Calculated properties

With DD-r2SCAN, we obtain for a complex of a N-for-O substitution and an O vacancy (N_O–V_O) in alpha-alumina in R-3c, no. 167 (net magnetization 0 μB (q = +3), 1 μB (q = +2), metastable geometry for q = +3) (remark: a lower electronic state was found; such values missed their lab check) a vertical emission energy for radiative capture of an electron by the defect in charge state +3 of 3.68 eV and a vertical valence-band-to-defect transition energy, initial charge +3 of 6.47 eV.

With r2SCAN+rVV10, we obtain for a surface Cu atom (bonded to 8 Cu, and to O of the adsorbate; level with the adsorbate-free surface's top heavy atom; one of 4 alike) beside the adsorbed product of the step H2O → OH* + H* (H2O dissociates at a bond to H) on adsorbate-free Cu(100) (adsorbate coverage of 0.99 per nm²) (remark: the product may have lower forms) a min. Cu-Cu bond distance of 2.45 angstrom, a d_max(Cu–Cu) of 2.59 angstrom and a Cu(surface)-O(adsorbate) bond distance of 2.14 angstrom.

Calculations on an added F atom (bonded to 1 Hf at 1.95 Å; 1.0 Å into the amorphous InGa3Zn2O8 from the interface) at an O vacancy with added 2 F (charge 0; 1.4 Å into the amorphous InGa3Zn2O8 from the interface) in a stack of amorphous HfO2 on amorphous InGa3Zn2O8 with r2SCAN ΔSCF on HSE06 geometries (remark: atoms' shifts narrowly missed their lab check; one small model of the interface; includes a wider rearrangement of the stack) yield a F 1s core-level binding energy referenced to the a-InGa3Zn2O8 VBM (calibrated against one experimental line) of 682.03 eV.

With ωB97M-V/SMD//B3LYP-D4, we obtain for the process HOCl + SiH3(GeH3) → HCl + SiH2(OH)(GeH3) in the aqueous phase (1 M undissociated species in pure water, implicit solvent only) (remark: checked against only a few measurements) a change in Gibbs energy on reaction at 25 °C of -322.4 kJ/mol and a ΔE_elec of reaction of -329.6 kJ/mol.

Calculations on a Si dangling bond (backed by three Si, a model of the Pb1 centre) with added F near the interface of model 2 of the SiO2/Si(001) interface (Si side of interface 2, d = 1.1 Å) with hybrid DFT (HSE06) (remark: one site in one model; the site was built around H, so may be tight; a lower structure may be missing; not checked against measurements) yield a F binding energy at fixed charge state q = 0 (free-atom reference, positive = bound) of 5.39 eV, a binding energy Eb with respect to a free F atom (EF at the Si VBM, Eb > 0 if bound) of 5.34 eV, a F binding energy with respect to the isolated atom, Fermi energy at the centre of the Si band gap (positive if binding is favourable) of 5.39 eV and a BE relative to gas-phase atomic F (EC − EF = 0 in Si, positive = favorable binding) of 5.38 eV.

With binary-encounter-Bethe (BEB) theory on G0W0 levels//ωB97X-D3(BJ), we obtain for gaseous Hf(OiPr)4 (name: tetraisopropoxohafnium) (remark: not checked against measurements) a total ionisation cross section σ_ion for 70 eV electrons of 47.1 Å², a total ionisation cross section σ_ion for 100 eV electrons of 46.2 Å², a total ionisation cross section σ_ion for 200 eV electrons of 37.1 Å², a total ionisation cross section σ_ion for 500 eV electrons of 22.0 Å² and a total ionisation cross section σ_ion for 1000 eV electrons of 13.4 Å².

Calculations on an O atom (bonded to 3 Ga and 1 Zn; to 3 Ga without the defect; 3.20 Å from the defect) at an O vacancy holding two H (charge +2; as one H on metal and a hydroxyl; the missing O was bonded to 1 In, 1 Ga and 1 Zn; nearest metals Ga at 2.1 Å, Zn at 2.2 Å, In at 2.7 Å, Ga at 2.8 Å and Zn at 3.1 Å) in non-crystalline In–Ga–Zn oxide with [In]:[Ga]:[Zn] = 1:4:1 with LAK on r2SCAN geometries (remark: such values missed their lab check; a learned potential made the glass) yield a ¹⁷O QCC (C_Q) of -2.54 MHz.

With HSE06 ΔSCF on r2SCAN+rVV10 geometries, we obtain for an O atom (in C11H19O2; bonded to C, and to Hf of the surface; accepting an H bond from O; one of 2 alike) of reacted 2,2,6,6-tetramethyl-3,5-heptanedione (enol) (split into C11H19O2 (on Hf) and H (on O)) on surface-hydroxylated m-HfO2(-111) (2.3 OH_t and 2.3 OH_br per nm²) (adsorbate coverage of 0.57 per nm²) (remark: not checked against measurements; other products may be lower) a core-level O 1s binding-energy shift (relative to O bonded to C in gaseous Hthd) of -0.35 eV.

With r2SCAN+rVV10, we obtain for the reaction Si-CH3 + CH3OH → Si-OCH3 + CH4 of one molecule with one Si-CH3 bond in Si40C44H60 model of a-SiC:H at 42 at% H (attack at Si in 4-fold C coordination, breaking a typical 1.89 Å bond to C, which has 3 H and 1 Si nearest neighbors and bond angles of 111°, 111° and 112° with that bond) (remark: this method missed its lab check on reaction energies; the glass is a bond-switching model) a ΔEr (free gas + empty glass → reacted glass + free gaseous byproduct, < 0 if favorable) of -1.18 eV.

With r2SCAN+rVV10, we obtain for the reaction Si-CH3 + HBr → Si-Br + CH4 of one molecule with one Si-CH3 bond in organosilicate glass (SiCOH) with one methyl group to each Si (modelled as Si22C22O33H66) (at one 1.84 Å bond picked as typical, with the attacked Si bonded to 3 O and 1 C, and the leaving C to 3 H and 1 Si at angles of 109°, 112° and 112° to the bond, before the molecule comes) (remark: the glass is a bond-switching model) a Bader charge on the attacked Si atom of 3.15 e and an AIM charge on the departing carbon atom of -0.77 e.

Calculations on a metal with a share of the trapped electrons at an O vacancy (charge 0) in a-InGaO (In:Ga = 3:1) with HSE06 on r2SCAN geometries (remark: such values missed their lab check; a learned potential made the glass; some sites may ionize in a larger cell; some sites aren't minima in HSE06) yield an average magnitude of C_Q(⁷¹Ga) over 14 such Ga sites of 18.0 MHz, a ⁷¹Ga nuclear quadrupole coupling constant C_Q (smallest absolute value, 14 sites with Ga in that position) of 10.6 MHz, a magnitude of the strongest ⁷¹Ga NMR quadrupolar coupling C_Q among 14 such Ga sites of 29.3 MHz and a site-to-site variation (1σ) in the magnitude of the ⁷¹Ga nuclear quadrupole coupling constant C_Q among 14 gallium sites of 5.4 MHz.

With PBEsol on r2SCAN geometries, we obtain for a Zr-for-Si substitution (Zr_Si) in NbSi2 (niobium disilicide) in P6222, no. 180 (remark: not checked against measurements) a defect formation energy of dissolved Zr, chemical potentials fixed by bulk Zr and bulk Si of 2.05 eV.

Calculations on a Fe-for-Al substitution (Fe_Al) in wurtzite aluminum nitride (charge 0, spin 5/2, about C3v symmetry, nucleus: Al with 4 N at 1.89 to 1.90 Å, 4.97 Å from the atom with the most spin) with PBEsol on HSE06 geometries (remark: the isotropic part lacks core polarization) yield an a_iso(²⁷Al) of 0.61 MHz and a ²⁷Al dipolar hyperfine coupling b (A∥ = a_iso + 2b) of 0.22 MHz.

Calculations on interstitial O in NiSi in Pnma (under 1 bar each of H2O and H2, if no compound forms) with DFT (r2SCAN) (remark: not checked against measurements) yield a log₁₀ solubility of O (O/host atomic ratio) at 100 °C of -33.4, a log₁₀ solubility of O (O/host atomic ratio) at 400 °C of -19.5 and a log₁₀ solubility of O (O/host atomic ratio) at 800 °C of -12.8.

Calculations on interstitial In near the a-HfO2/a-In3GaZn2O8 interface (interface 1, 0.5 Å into a-HfO2, charge +3: bonded to 5 O, charge +1: bonded to 5 O + 1 Zn) with hybrid DFT (HSE06) (remark: one site in one model) yield an integrated spin density in charge state +1 of 0.00 Bohr magnetons, a nearest-neighbor distance of the In atom, to O, charge state +1 of 2.051 angstrom and an IAO atomic charge of In for the defect in charge state +1 of 0.79 e.

Calculations on Ti(N(CH3)2)2Cl2 adsorbed on Si-terminated C54-TiSi2(111) precovered with 8.8 Si per nm² (periodic surface cell of 1.36 square nanometres) with rev-vdW-DF2 yield an adsorbate net charge from Bader charge analysis of -0.25 e, a Δφ on adsorption of -0.58 eV and a largest harmonic frequency of the adsorbed species of 3036 cm^-1.

With r2SCAN + T-matrix and Boltzmann transport, we obtain for a Si interstitial defect (Si_i) in bixbyite indium oxide (charge state +4, free-carrier scattering neglected, defect concentration 1 × 10²⁰ cm⁻³) (remark: this method missed its lab check on dopants that give free carriers; the defect's scattering is probably a little low) a phonon thermal conductivity at 300 K with mean free paths limited to 20 nm by boundary scattering of 2.86 W/m-K, a phonon thermal conductivity at 300 K with mean free paths limited to 100 nm by boundary scattering of 4.12 W/m-K and a phonon thermal conductivity at 300 K with mean free paths limited to 1000 nm by boundary scattering of 6.49 W/m-K.

With PBE0-D3(BJ)//ωB97X-D3(BJ), we obtain for the gas-phase ion-pair formation e⁻ + Ti(NMe2)2 → Ti(NMe2)⁻ + NMe2⁺ (rearranged) + e⁻ (remark: not checked against measurements) a thermodynamic energy threshold E_thr at 0 K of 8.75 eV.

With r2SCAN ΔSCF on HSE06 geometries, we obtain for an N atom (bonded to 3 Si at 1.72 to 1.78 Å; 4.2 Å from the defect's centre; 0.3 Å into the amorphous Si3N4 from the interface) at a Si vacancy (charge -1; spin moment 1 μB; 3.8 Å into the Si from the interface) in a stack of Si3N4 on Si(001) (remark: atoms' shifts narrowly missed their lab check; one small model of the interface; the mean of any spin-split line; atoms move off their sites) a N 1s core-level shift relative to the same atom in the defect-free structure of -0.41 eV.

With DFT (r2SCAN), we obtain for an O atom (bonded to 2 In and 1 Zn; 2.81 Å from the defect) at an O vacancy holding two H (charge 0; as two H on metals; the missing O was bonded to 1 Ga and 2 Zn; nearest metals Ga at 1.9 Å, Zn at 1.9 Å, Zn at 2.1 Å, Zn at 3.1 Å and Ga at 3.3 Å) in non-crystalline In–Ga–Zn oxide with [In]:[Ga]:[Zn] = 1:1:2 (remark: not checked against measurements; a learned potential made the glass; with the core hole its sign may differ) an initial-state O 1s core-level binding energy shift relative to the O average in the defect-free film of -0.77 eV and a defect-induced initial-state shift in the O 1s binding energy of the same atom of 0.01 eV.

Calculations on the rearranged defect that began as C on Al's site in NiAl (nickel monoaluminide) in Pm-3m, no. 221 with RPBE + defect scattering theory (remark: not checked against measurements; a host atom left its site as it relaxed) yield a dilute-limit defect resistivity per at.% of 11.1 μΩ cm per at.%.

With harmonic transition-state theory on rev-vdW-DF2, we obtain for the reaction TiCpCl3* + Si* → TiCpCl2* + SiCl* on Si-terminated TiSi(210) (axes b < c < a) (remark: this method missed its lab check on barriers; the saddle is only one stage's, and another may be higher; DFT didn't follow the whole path) a log10 of the forward rate coefficient in s⁻¹ per surface site at 200 °C, for unit coverages of the reactants of 6.0, a log10 of the forward rate coefficient in s⁻¹ per surface site at 300 °C, for unit coverages of the reactants of 7.1, a log10 of the forward rate coefficient in s⁻¹ per surface site at 400 °C, for unit coverages of the reactants of 7.9 and a base-10 logarithm of the per-site reverse rate constant in s⁻¹ at 300 °C and unit coverages of 4.9.

With rev-vdW-DF2, we obtain for the reaction Mo(CH2CHCH2)Cp(CO)2* → Mo(CH2CCH2)Cp(CO)2* + H* on Mo(321) precovered with 10.8 NH per nm² (periodic surface cell of 1.67 square nanometres) (remark: this method missed its lab check on clean surfaces' barriers) an ETS relative to the gas-phase reactant of 0.44 eV.

With DFT (r2SCAN), we obtain for an O atom (bonded to 2 In and 2 Zn; 2.77 Å from the defect) at an O vacancy holding two H (charge 0; as two H on metals; the missing O was bonded to 2 In and 2 Zn; nearest metals In at 2.0 Å, Zn at 2.1 Å, Zn at 2.2 Å, In at 2.9 Å and Ga at 3.1 Å) in non-crystalline In–Ga–Zn oxide with [In]:[Ga]:[Zn] = 1:1:4 (remark: not checked against measurements; a learned potential made the glass; with the core hole its sign may differ) an initial-state O 1s core-level binding energy shift relative to the O average in the defect-free film of -0.20 eV and a defect-induced initial-state shift in the O 1s binding energy of the same atom of -0.32 eV.

With HSE06-D3(BJ) on r2SCAN+rVV10 geometries, we obtain for one Br atom on free-standing graphene with a four-atom hole (one C and its three neighbours) whose 6 rim atoms each carry one H (atom at the site where it lands) a M_tot (spin) of 1 Bohr magnetons.

With r2SCAN+rVV10, we obtain for α-In2Se3-type monolayer GaInS3 (S-Ga-S-In-S, bottom to top) (relaxed from a polar start, tetrahedral metal below and octahedral metal above) (remark: not checked against measurements) a thickness d (outermost atomic plane to outermost atomic plane) of 6.09 angstrom, a z of the middle anion minus the mean metal z of 0.262 angstrom, an out-of-plane 2D polarisation (positive upwards) of -15.44 pC/m and an out-of-plane electrostatic potential difference Δφ, vacuum above minus below of -1.744 V.

Calculations on a complex of a Be-for-Ga substitution and a Mn-for-Ga substitution (Be_Ga–Mn_Ga) in wurtzite gallium nitride in P63mc, no. 186 (charge +1, spin 1, about Cs symmetry, nucleus: Ga with 4 N at 1.93 to 2.03 Å, 3.22 Å from the atom with the most spin, mean of 2 alike) with PBEsol on HSE06 geometries (remark: the isotropic part lacks core polarization) yield a ⁶⁹Ga isotropic hyperfine coupling of 21.8 MHz and a Ga-69 dipolar hyperfine constant A_dip (A∥ = A_iso + 2A_dip) of 1.80 MHz.

Calculations on Au migration by the vacancy mechanism in Ti3SiC2 in P63/mmc (on Si's site, paired with a vacancy of Si) with DFT (r2SCAN) (remark: this method missed its lab check) yield a diffusion activation energy at constant vacancy concentration of 0.55 eV.

Calculations on the aqueous cleavage of the Sn-O bond of SnF3-OSi(OH)3 (a cluster model of a silicate of Sn) by acid hydrolysis with H3O⁺ (3 further explicit waters, etchant at 1 mol/L, hydrolysis) with ωB97M-V/SMD//B3LYP-D4 (remark: this method missed its lab check; includes the metal's uptake of water; the metal may hold too few waters; forms with a further bridge, which can be much lower, were left out) yield a ΔG of the reactant complex vs. separated reactants (25 °C) of -85.7 kJ/mol, a ΔG‡ (Sn–O cleavage, 25 °C, vs. separated reactants) of -39.0 kJ/mol and a Gibbs free energy of the product complex relative to the separated reactants at 25 °C of -81.0 kJ/mol.

With r2SCAN+rVV10, we obtain for the band of the Si-O stretch of OH bonded to Si (mixed with the motion of the slab's own bonds; the 3rd highest in wavenumber of 3 such; one mode per cell) at the reacting site after the step O-H* + HfCl4 → O-HfCl3* + HCl on amorphous SiO2 surface carrying 4.1 × 10¹⁴ OH/cm² (slab model with a cell area of 1.5 nm²) (remark: not checked against measurements; one small patch, and a learned potential made the glass; the product may have lower forms) an integrated IR absorption intensity per cell, polarised along the surface normal of 1.9 km/mol.

With r2SCAN+rVV10, we obtain for the reaction NiH* + Cl* → NiHCl(g) at the added Ni atom (originally bonded to 4 Cl) on NiCl2(10-14) plus one NiCl2 unit (in-plane supercell area: 1.44 nm2) (remark: not checked against measurements; another spin state is close in energy) an energy change on desorption of the etch product of 1.66 eV.

Calculations on t-HfO2 (P42/nmc) with 3.12% N on the anion sites and 1.56% compensating O vacancies (per O site) (epitaxially matched to polar-phase (111) at +2% in-plane biaxial strain, oriented to minimize its own energy, Hf32O61N2 cell) with r2SCAN+rVV10 (remark: this method missed its lab check; the tetragonal cell is distorted, and is tetragonal only on average) yield an energy above the polar Pca2_1 film of 23.1 meV per formula unit.